Relaxed structures from a DFT study of Co(acac)2 adsorbed on Si-terminated CoSi2(111) precovered with 4.0 CH3 per nm²

They can include metastable forms and reference structures, such as a clean host or a free molecule. Learned potentials proposed many of the starting structures, and made any amorphous part.

A slab (C16Co49H32O4Si96), relaxed in rev-vdW-DF2 with the first 72 atoms held:
197
Lattice="13.1029 0 0 -6.5515 11.3475 0 0 0 30" pbc="T T F"
Si 4.368 0 6
Si 10.919 0 6
Si 1.092 1.891 6
Si 7.643 1.891 6
Si -2.184 3.783 6
Si 4.368 3.783 6
Si 1.092 5.674 6
Si 7.643 5.674 6
Si -2.184 7.565 6
Si 4.368 7.565 6
Si -5.46 9.456 6
Si 1.092 9.456 6
Co 2.184 0 6.772
Co 8.735 0 6.772
Co -1.092 1.891 6.772
Co 5.46 1.891 6.772
Co 2.184 3.783 6.772
Co 8.735 3.783 6.772
Co -1.092 5.674 6.772
Co 5.459 5.674 6.772
Co -4.368 7.565 6.772
Co 2.184 7.565 6.772
Co -1.092 9.456 6.772
Co 5.459 9.456 6.772
Si 0 0 7.544
Si 6.551 0 7.544
Si 3.276 1.891 7.544
Si 9.827 1.891 7.544
Si 0 3.783 7.544
Si 6.551 3.783 7.544
Si -3.276 5.674 7.544
Si 3.276 5.674 7.544
Si 0 7.565 7.544
Si 6.551 7.565 7.544
Si -3.276 9.456 7.544
Si 3.276 9.456 7.544
Si 2.184 0 9.088
Si 8.735 0 9.088
Si -1.092 1.891 9.088
Si 5.46 1.891 9.088
Si 2.184 3.783 9.088
Si 8.735 3.783 9.088
Si -1.092 5.674 9.088
Si 5.459 5.674 9.088
Si -4.368 7.565 9.088
Si 2.184 7.565 9.088
Si -1.092 9.456 9.088
Si 5.459 9.456 9.088
Co 0 0 9.861
Co 6.551 0 9.861
Co 3.276 1.891 9.861
Co 9.827 1.891 9.861
Co 0 3.783 9.861
Co 6.551 3.783 9.861
Co -3.276 5.674 9.861
Co 3.276 5.674 9.861
Co 0 7.565 9.861
Co 6.551 7.565 9.861
Co -3.276 9.456 9.861
Co 3.276 9.456 9.861
Si 4.368 0 10.633
Si 10.919 0 10.633
Si 1.092 1.891 10.633
Si 7.643 1.891 10.633
Si -2.184 3.783 10.633
Si 4.368 3.783 10.633
Si 1.092 5.674 10.633
Si 7.643 5.674 10.633
Si -2.184 7.565 10.633
Si 4.368 7.565 10.633
Si -5.46 9.456 10.633
Si 1.092 9.456 10.633
Si 3.304 1.919 12.147
Si 3.273 5.647 12.139
Si -0.036 7.538 12.144
Si 6.582 0.031 12.161
Si 9.838 1.837 12.155
Si 0.018 3.819 12.158
Si 6.57 3.774 12.15
Si -3.267 5.715 12.153
Si 6.57 7.623 12.154
Si -3.308 9.457 12.163
Si 3.314 9.511 12.163
Si 6.512 11.321 12.152
Co 1.107 1.915 12.919
Co -2.172 3.806 12.906
Co 4.389 7.587 12.88
Co 1.091 9.47 12.883
Co 4.398 0.028 12.979
Co 1.106 5.695 13.03
Co 7.657 5.731 12.993
Co 7.705 1.885 13.071
Co 4.391 3.805 13.061
Co -2.187 7.586 13.077
Co 7.584 9.501 13.133
Co 4.385 11.332 13.169
Si 2.216 7.604 13.424
Si 2.2 0.034 13.505
Si -1.076 1.93 13.498
Si 8.76 3.816 13.494
Si 5.467 5.721 13.503
Si -1.078 9.471 13.534
Si 5.492 1.897 13.576
Si 2.184 3.761 13.62
Si -1.116 5.654 13.647
Si -4.386 7.601 13.612
Si 2.173 11.26 13.729
Si 5.379 9.362 13.838
Si 0.808 1.372 15.229
Si 10.609 3.322 15.241
Si 4.176 7.189 15.161
Si 0.802 8.963 15.152
Si 4.053 3.16 15.336
Si 0.77 5.121 15.268
Si 7.304 5.057 15.254
Si -2.537 10.747 15.267
Si 7.359 1.281 15.362
Si -2.609 6.992 15.379
Co 1.917 7.008 15.521
Si 7.241 8.915 15.472
Si 4.074 10.829 15.503
Co 11.696 1.399 15.62
Co 8.413 3.19 15.6
Co 5.084 5.103 15.624
Co -4.718 10.779 15.612
Co 5.151 1.243 15.692
Co 8.282 6.969 15.727
Co -1.415 8.837 15.696
Co 1.867 3.239 15.837
Co -1.393 5.175 15.889
Co 1.885 10.737 16.007
Co 5.127 8.985 16.312
Si -0.325 3.25 16.528
Si 2.973 5.194 16.519
Si -0.179 7.06 16.534
Si 2.96 1.281 16.649
Si 6.22 3.199 16.582
Si 2.873 8.766 16.61
Si -3.635 8.896 16.64
Si -0.324 10.725 16.568
Si 9.534 1.414 16.689
Si 9.441 5.08 16.654
Si 6.136 6.849 16.682
Si 6.296 10.961 16.753
O 0.577 7.129 18.213
O 3.212 8.051 18.177
C 4.659 8.474 18.278
H 0.488 1.259 18.417
Co 2.451 6.323 18.446
C -0.026 0.292 18.519
C 3.201 1.362 18.546
C 6.226 3.166 18.478
C -3.77 8.966 18.537
C 9.62 1.588 18.584
C 9.49 5.188 18.555
C 5.593 7.288 18.56
H 4.207 0.994 18.794
H 6.484 2.151 18.818
H -2.872 5.947 18.846
H -4.837 9.036 18.803
H 10.478 2.213 18.876
H 3.106 2.407 18.881
H 5.234 3.428 18.871
H 6.973 3.868 18.874
H 8.506 5.489 18.944
H -1.113 8.989 18.944
H -3.26 9.853 18.942
H 12.113 0.476 19.006
H 9.731 0.6 19.049
H 8.697 2.044 18.968
H 9.782 4.232 19.01
H 6.531 7.708 18.959
H -3.352 8.065 19.007
H 2.461 0.755 19.081
O 1.592 4.806 19.183
H -5.965 10.984 19.156
H 4.007 10.259 19.337
O 3.937 5.773 19.439
C -0.068 7.19 19.411
C 5.102 6.258 19.475
C 4.628 9.371 19.505
C -0.564 8.539 19.786
H 5.632 9.688 19.807
H -0.726 3.115 19.88
C 0.528 4.843 19.878
H 0.304 9.196 19.97
C -0.189 6.054 20.16
H 7.04 5.773 20.309
H 4.178 8.803 20.343
H 0.905 2.836 20.538
C 0.076 3.553 20.497
C 5.981 5.787 20.597
H -1.195 8.513 20.683
H 5.669 4.8 20.958
H -0.815 6.08 21.052
H 5.882 6.512 21.424
H -0.338 3.72 21.502

A slab (C16Co49H32O4Si96), relaxed in rev-vdW-DF2 with the first 72 atoms held:
197
Lattice="13.1029 0 0 -6.5515 11.3475 0 0 0 30" pbc="T T F"
Si 4.368 0 6
Si 10.919 0 6
Si 1.092 1.891 6
Si 7.643 1.891 6
Si -2.184 3.783 6
Si 4.368 3.783 6
Si 1.092 5.674 6
Si 7.643 5.674 6
Si -2.184 7.565 6
Si 4.368 7.565 6
Si -5.46 9.456 6
Si 1.092 9.456 6
Co 2.184 0 6.772
Co 8.735 0 6.772
Co -1.092 1.891 6.772
Co 5.46 1.891 6.772
Co 2.184 3.783 6.772
Co 8.735 3.783 6.772
Co -1.092 5.674 6.772
Co 5.459 5.674 6.772
Co -4.368 7.565 6.772
Co 2.184 7.565 6.772
Co -1.092 9.456 6.772
Co 5.459 9.456 6.772
Si 0 0 7.544
Si 6.551 0 7.544
Si 3.276 1.891 7.544
Si 9.827 1.891 7.544
Si 0 3.783 7.544
Si 6.551 3.783 7.544
Si -3.276 5.674 7.544
Si 3.276 5.674 7.544
Si 0 7.565 7.544
Si 6.551 7.565 7.544
Si -3.276 9.456 7.544
Si 3.276 9.456 7.544
Si 2.184 0 9.088
Si 8.735 0 9.088
Si -1.092 1.891 9.088
Si 5.46 1.891 9.088
Si 2.184 3.783 9.088
Si 8.735 3.783 9.088
Si -1.092 5.674 9.088
Si 5.459 5.674 9.088
Si -4.368 7.565 9.088
Si 2.184 7.565 9.088
Si -1.092 9.456 9.088
Si 5.459 9.456 9.088
Co 0 0 9.861
Co 6.551 0 9.861
Co 3.276 1.891 9.861
Co 9.827 1.891 9.861
Co 0 3.783 9.861
Co 6.551 3.783 9.861
Co -3.276 5.674 9.861
Co 3.276 5.674 9.861
Co 0 7.565 9.861
Co 6.551 7.565 9.861
Co -3.276 9.456 9.861
Co 3.276 9.456 9.861
Si 4.368 0 10.633
Si 10.919 0 10.633
Si 1.092 1.891 10.633
Si 7.643 1.891 10.633
Si -2.184 3.783 10.633
Si 4.368 3.783 10.633
Si 1.092 5.674 10.633
Si 7.643 5.674 10.633
Si -2.184 7.565 10.633
Si 4.368 7.565 10.633
Si -5.46 9.456 10.633
Si 1.092 9.456 10.633
Si 3.251 1.881 12.144
Si 9.808 1.895 12.134
Si -0.026 3.776 12.14
Si 6.537 3.787 12.145
Si 3.256 5.675 12.146
Si 9.801 5.676 12.136
Si -0.021 7.556 12.136
Si 6.53 7.577 12.137
Si -3.304 9.45 12.139
Si 3.249 9.456 12.136
Si -0.021 11.344 12.138
Si 6.525 11.342 12.133
Co 10.875 0.004 13.012
Co 1.049 1.886 13.017
Co 7.614 1.897 12.999
Co 4.343 3.777 12.982
Co 10.879 3.789 13.011
Co 1.065 5.664 13.019
Co 7.603 5.69 12.988
Co -2.221 7.554 13.021
Co 4.331 7.569 13.008
Co 1.05 9.447 13.021
Co 7.607 9.455 13.035
Co -2.218 11.344 13.019
Si 8.711 0.002 13.524
Si 5.454 1.881 13.544
Si 11.982 1.888 13.54
Si 2.179 3.762 13.545
Si 8.715 3.797 13.541
Si -1.109 5.67 13.539
Si 5.444 5.687 13.549
Si -1.114 9.45 13.525
Si 5.436 9.469 13.531
Si -4.388 11.335 13.545
Si 2.168 7.575 13.557
Si 8.722 7.574 13.563
Si 1.851 1.844 15.24
Si -1.447 3.764 15.247
Si 5.125 3.774 15.195
Si 1.879 5.654 15.197
Si 8.355 5.71 15.246
Si 11.703 0.006 15.31
Si 8.42 1.88 15.269
Si -1.406 7.561 15.264
Si 5.123 7.619 15.284
Si -4.664 9.434 15.336
Si 1.897 9.488 15.288
Si -1.375 11.307 15.27
Co 9.543 0.02 15.601
Co -0.302 1.903 15.647
Co -0.266 9.429 15.604
Co 6.269 9.476 15.604
Co -3.545 11.339 15.64
Co 6.24 1.899 15.695
Co 2.958 3.752 15.709
Co 9.485 3.824 15.67
Co -0.263 5.656 15.657
Co 6.188 5.68 15.715
Co -3.56 7.529 15.694
Co 2.935 7.557 15.706
Si 4 5.675 16.434
Si 4.04 1.872 16.466
Si 0.749 3.756 16.538
Si 7.307 3.794 16.479
Si -2.467 5.663 16.541
Si 0.799 0.003 16.62
Si 10.604 1.904 16.622
Si 0.756 7.57 16.582
Si 7.318 7.587 16.641
Si -2.455 9.45 16.632
Si 4.071 9.484 16.622
Si 0.802 11.332 16.617
O -1.736 5.487 18.198
Co 0.258 5.331 18.285
O 0.186 7.451 18.261
C 0.817 0.11 18.515
C 10.484 2 18.513
C 7.125 7.641 18.54
C 3.95 9.427 18.521
C -2.478 9.628 18.523
C 0.681 11.337 18.516
O 2.128 5.339 18.605
H 6.235 0.343 18.815
H 1.448 0.963 18.814
H 9.452 2.268 18.791
H 4.721 4.302 18.815
H 6.321 8.341 18.799
H 2.929 9.695 18.828
H -2.359 10.688 18.788
H 12.902 0.281 18.895
H 11.165 2.777 18.887
H 6.869 6.649 18.938
H 4.164 8.411 18.883
H -3.433 9.274 18.937
H 0.826 10.322 18.918
H 7.985 0.662 18.951
H 10.735 1.035 18.979
H 8.856 5.718 18.955
H 8.051 7.989 19.02
H -1.667 9.042 18.974
H 4.652 10.13 18.995
H -5.334 10.54 18.97
C -2.177 6.045 19.376
C 2.712 4.605 19.493
H 4.435 5.893 19.549
C 0.083 6.967 19.538
O -0.142 4.019 19.588
C 4.194 4.824 19.635
C 9.56 5.639 19.795
H 2.135 7.441 19.965
H 9.578 4.577 20.094
C -1.269 6.769 20.068
C 0.705 3.423 20.337
C 2.089 3.651 20.303
C 1.172 7.376 20.484
H 4.568 4.435 20.591
H 9.195 6.249 20.631
H -0.647 1.839 20.849
H 0.941 8.37 20.908
H 2.715 3.094 20.999
H -1.497 7.107 21.082
C 0.113 2.464 21.336
H 1.252 6.663 21.317
H 0.88 1.825 21.789
H -0.391 3.034 22.133

A slab (C16Co49H32O4Si96, net moment 1 μB), relaxed in rev-vdW-DF2 with the first 72 atoms held:
197
Lattice="13.1029 0 0 -6.5515 11.3475 0 0 0 30" pbc="T T F"
Si 4.368 0 6
Si 10.919 0 6
Si 1.092 1.891 6
Si 7.643 1.891 6
Si -2.184 3.783 6
Si 4.368 3.783 6
Si 1.092 5.674 6
Si 7.643 5.674 6
Si -2.184 7.565 6
Si 4.368 7.565 6
Si -5.46 9.456 6
Si 1.092 9.456 6
Co 2.184 0 6.772
Co 8.735 0 6.772
Co -1.092 1.891 6.772
Co 5.46 1.891 6.772
Co 2.184 3.783 6.772
Co 8.735 3.783 6.772
Co -1.092 5.674 6.772
Co 5.459 5.674 6.772
Co -4.368 7.565 6.772
Co 2.184 7.565 6.772
Co -1.092 9.456 6.772
Co 5.459 9.456 6.772
Si 0 0 7.544
Si 6.551 0 7.544
Si 3.276 1.891 7.544
Si 9.827 1.891 7.544
Si 0 3.783 7.544
Si 6.551 3.783 7.544
Si -3.276 5.674 7.544
Si 3.276 5.674 7.544
Si 0 7.565 7.544
Si 6.551 7.565 7.544
Si -3.276 9.456 7.544
Si 3.276 9.456 7.544
Si 2.184 0 9.088
Si 8.735 0 9.088
Si -1.092 1.891 9.088
Si 5.46 1.891 9.088
Si 2.184 3.783 9.088
Si 8.735 3.783 9.088
Si -1.092 5.674 9.088
Si 5.459 5.674 9.088
Si -4.368 7.565 9.088
Si 2.184 7.565 9.088
Si -1.092 9.456 9.088
Si 5.459 9.456 9.088
Co 0 0 9.861
Co 6.551 0 9.861
Co 3.276 1.891 9.861
Co 9.827 1.891 9.861
Co 0 3.783 9.861
Co 6.551 3.783 9.861
Co -3.276 5.674 9.861
Co 3.276 5.674 9.861
Co 0 7.565 9.861
Co 6.551 7.565 9.861
Co -3.276 9.456 9.861
Co 3.276 9.456 9.861
Si 4.368 0 10.633
Si 10.919 0 10.633
Si 1.092 1.891 10.633
Si 7.643 1.891 10.633
Si -2.184 3.783 10.633
Si 4.368 3.783 10.633
Si 1.092 5.674 10.633
Si 7.643 5.674 10.633
Si -2.184 7.565 10.633
Si 4.368 7.565 10.633
Si -5.46 9.456 10.633
Si 1.092 9.456 10.633
Si 0.041 0.072 12.178
Si 3.254 1.855 12.171
Si 9.867 1.961 12.176
Si -0.018 3.746 12.17
Si 6.589 3.853 12.177
Si 9.806 5.638 12.17
Si 3.316 5.743 12.178
Si 6.531 7.53 12.169
Si 0.04 7.635 12.177
Si 3.253 9.419 12.17
Si -3.234 9.527 12.178
Si -0.023 11.312 12.17
Co 10.939 0.036 12.867
Co 7.663 1.929 12.867
Co 4.386 3.818 12.87
Co 1.114 5.711 12.869
Co -2.163 7.601 12.869
Co -5.437 9.495 12.867
Co -2.171 3.799 13.141
Co 7.652 5.693 13.144
Co 4.378 7.582 13.146
Co 1.1 9.473 13.147
Co 4.376 0.017 13.15
Co 1.103 1.908 13.151
Si 8.767 0.059 13.482
Si 5.491 1.949 13.487
Si 2.216 3.841 13.491
Si -1.057 5.732 13.483
Si -4.335 7.624 13.483
Si 5.494 9.515 13.48
Si 11.98 1.835 13.777
Si 8.705 3.729 13.773
Si 5.427 5.618 13.779
Si 2.152 7.511 13.781
Si -1.125 9.4 13.781
Si -4.4 11.292 13.786
Si 7.469 1.596 15.17
Si 4.193 3.485 15.176
Si 0.926 5.385 15.174
Si -2.355 7.265 15.172
Si 7.479 9.168 15.169
Si 4.194 11.046 15.168
Si 0.871 1.509 15.47
Si 10.702 3.396 15.456
Si 7.419 5.29 15.46
Si 4.148 7.18 15.462
Si 0.866 9.073 15.466
Si -2.403 10.963 15.469
Co 5.26 9.095 15.645
Co 1.97 10.991 15.647
Co 5.252 1.533 15.657
Co 1.972 3.428 15.663
Co -1.292 5.314 15.65
Co 8.523 7.208 15.65
Co 11.784 1.495 16.084
Co 8.512 3.394 16.079
Co 5.234 5.282 16.091
Co 1.963 7.182 16.095
Co -1.32 9.062 16.09
Co -4.588 10.963 16.102
Si 9.563 1.438 16.609
Si 6.292 3.33 16.617
Si 3.012 5.225 16.624
Si 9.668 5.391 16.646
Si -0.26 7.11 16.629
Si -3.541 9 16.618
Si 6.292 10.892 16.615
Si 3.116 1.615 16.682
Si -0.167 3.502 16.681
Si 6.39 7.284 16.671
Si 3.122 9.183 16.65
Si -0.164 11.065 16.679
C 9.77 5.558 18.524
C 3.244 9.39 18.526
C 3.238 1.811 18.568
C -0.15 3.612 18.575
C 6.46 7.428 18.566
C -0.091 11.171 18.569
H 3.692 2.786 18.81
H -2.903 6.538 18.789
H 3.746 10.342 18.767
H 6.945 0.764 18.881
H 0.14 4.617 18.919
H 6.878 8.405 18.857
H 3.862 1.016 18.996
H 2.241 1.754 19.027
H 0.549 2.874 18.993
H -1.153 3.386 18.967
H -2.697 4.773 18.954
H 8.767 5.477 18.965
H 7.092 6.633 18.984
H 5.45 7.325 18.987
H 3.81 8.56 18.971
H 2.238 9.389 18.965
H 0.468 10.32 18.98
H -1.101 11.122 19.001
H -4.118 10.211 19.594
H 2.549 4.99 19.852
C -4.159 10.051 20.686
C 2.497 5.172 20.94
C -3.373 8.819 21.037
O -2.092 8.946 20.956
H -5.212 9.964 20.982
O 0.423 6.288 21.104
C 1.701 6.424 21.189
Co -0.836 7.626 21.201
H -3.709 10.934 21.162
H 2.085 10.917 21.16
H 3.523 5.258 21.319
H 1.998 4.306 21.395
H 9.305 4.361 21.381
C -4.022 7.633 21.404
O 0.389 8.984 21.366
O -2.06 6.295 21.516
C 2.345 7.637 21.462
H 7.995 7.638 21.488
C 1.66 8.853 21.55
C -3.337 6.437 21.638
H 3.428 7.64 21.577
H 3.472 10.006 21.843
C 2.383 10.132 21.87
C 9.032 5.191 22.049
H 7.944 5.331 22.032
H 2.088 10.473 22.875
H 9.34 4.903 23.066

A slab (C6Co48H18Si96), relaxed in rev-vdW-DF2 with the first 72 atoms held:
168
Lattice="13.1029 0 0 -6.5515 11.3475 0 0 0 30" pbc="T T F"
Si 4.368 0 6
Si 10.919 0 6
Si 1.092 1.891 6
Si 7.643 1.891 6
Si -2.184 3.783 6
Si 4.368 3.783 6
Si 1.092 5.674 6
Si 7.643 5.674 6
Si -2.184 7.565 6
Si 4.368 7.565 6
Si -5.46 9.456 6
Si 1.092 9.456 6
Co 2.184 0 6.772
Co 8.735 0 6.772
Co -1.092 1.891 6.772
Co 5.46 1.891 6.772
Co 2.184 3.783 6.772
Co 8.735 3.783 6.772
Co -1.092 5.674 6.772
Co 5.459 5.674 6.772
Co -4.368 7.565 6.772
Co 2.184 7.565 6.772
Co -1.092 9.456 6.772
Co 5.459 9.456 6.772
Si 0 0 7.544
Si 6.551 0 7.544
Si 3.276 1.891 7.544
Si 9.827 1.891 7.544
Si 0 3.783 7.544
Si 6.551 3.783 7.544
Si -3.276 5.674 7.544
Si 3.276 5.674 7.544
Si 0 7.565 7.544
Si 6.551 7.565 7.544
Si -3.276 9.456 7.544
Si 3.276 9.456 7.544
Si 2.184 0 9.088
Si 8.735 0 9.088
Si -1.092 1.891 9.088
Si 5.46 1.891 9.088
Si 2.184 3.783 9.088
Si 8.735 3.783 9.088
Si -1.092 5.674 9.088
Si 5.459 5.674 9.088
Si -4.368 7.565 9.088
Si 2.184 7.565 9.088
Si -1.092 9.456 9.088
Si 5.459 9.456 9.088
Co 0 0 9.861
Co 6.551 0 9.861
Co 3.276 1.891 9.861
Co 9.827 1.891 9.861
Co 0 3.783 9.861
Co 6.551 3.783 9.861
Co -3.276 5.674 9.861
Co 3.276 5.674 9.861
Co 0 7.565 9.861
Co 6.551 7.565 9.861
Co -3.276 9.456 9.861
Co 3.276 9.456 9.861
Si 4.368 0 10.633
Si 10.919 0 10.633
Si 1.092 1.891 10.633
Si 7.643 1.891 10.633
Si -2.184 3.783 10.633
Si 4.368 3.783 10.633
Si 1.092 5.674 10.633
Si 7.643 5.674 10.633
Si -2.184 7.565 10.633
Si 4.368 7.565 10.633
Si -5.46 9.456 10.633
Si 1.092 9.456 10.633
Si 6.574 0.009 12.145
Si 3.297 1.903 12.142
Si 9.849 1.886 12.142
Si -0.005 3.77 12.142
Si 6.56 3.798 12.144
Si -3.268 5.696 12.146
Si 3.26 5.664 12.146
Si -3.278 9.48 12.148
Si -6.551 11.345 12.149
Si 0.008 7.586 12.157
Si 6.529 7.595 12.159
Si 3.279 9.462 12.159
Co 1.079 5.674 12.898
Co 4.324 7.566 12.933
Co 4.397 0.033 13.033
Co 1.117 1.913 12.96
Co 7.68 1.921 13.018
Co -2.166 3.804 12.98
Co 4.382 3.815 13.003
Co 7.648 5.724 13.005
Co -2.168 7.605 13.029
Co -5.478 9.492 13.035
Co 1.128 9.47 13.043
Co 4.405 11.346 13.02
Si 2.203 0.021 13.546
Si 5.486 1.919 13.542
Si 8.75 3.813 13.522
Si -4.363 7.593 13.546
Si 8.76 0.021 13.561
Si -1.075 1.901 13.562
Si 2.182 3.795 13.559
Si -1.084 5.683 13.557
Si 5.451 5.704 13.555
Si -1.076 9.482 13.562
Si 2.149 7.505 13.658
Si 5.416 9.396 13.679
Si 0.837 1.375 15.232
Si 0.827 5.22 15.171
Si 4.074 7.106 15.222
Si 7.288 1.279 15.33
Si 4.07 3.197 15.288
Si 10.576 3.233 15.273
Si 7.298 5.026 15.279
Si -2.576 6.948 15.294
Si 0.735 8.892 15.291
Si 7.322 8.87 15.287
Si -2.528 10.733 15.337
Si 4.056 10.831 15.296
Co 5.098 1.264 15.639
Co 8.389 3.143 15.62
Co 11.734 1.354 15.745
Co -1.385 5.1 15.739
Co 5.101 5.126 15.719
Co 8.339 6.922 15.66
Co -1.462 8.802 15.677
Co 1.857 10.739 15.693
Co -4.724 10.765 15.685
Co 1.874 3.284 15.76
Co 1.89 7.061 15.979
Co 5.158 8.944 15.999
Si -0.284 3.256 16.483
Si 2.965 5.158 16.538
Si -0.324 6.991 16.547
Si 2.941 1.322 16.643
Si 9.504 1.317 16.642
Si 6.204 3.167 16.628
Si 9.473 5.049 16.623
Si 6.214 6.989 16.555
Si -3.645 8.842 16.632
Si 2.978 8.957 16.622
Si -0.357 10.734 16.641
Si 6.271 10.856 16.55
C 9.658 1.254 18.533
C 2.831 1.422 18.534
C 6.175 3.292 18.518
C 9.56 5.122 18.517
C -3.737 8.864 18.524
C -0.275 10.639 18.532
H 10.032 0.262 18.829
H 1.79 1.242 18.845
H 6.728 4.186 18.842
H -2.781 5.854 18.821
H -4.784 8.718 18.834
H 0.26 9.72 18.821
H 6.817 0.154 18.946
H 10.381 2.01 18.874
H 3.123 2.426 18.873
H 5.138 3.385 18.872
H 9.847 4.141 18.923
H 8.592 5.421 18.944
H -3.393 9.831 18.916
H 3.483 0.683 19.021
H 8.694 1.435 19.03
H 6.63 2.407 18.985
H -3.119 8.066 18.96
H -1.282 10.611 18.971
